{"formula": "YbCu2", "sg": "P63/mmc", "case": "Pd substituting for Cu (site 1 of 2), 1 in 24", "xc": "SevenNet-0 (machine-learned potential)", "substitution energy [eV]": -1.1}
{"formula": "In2Al2PSb3", "sg": "P1", "case": "Sn-for-Sb substitution (Sn_Sb) (site 2 of 3), 1 out of 12", "xc": "r²SCAN", "substitution energy [eV]": 1.2}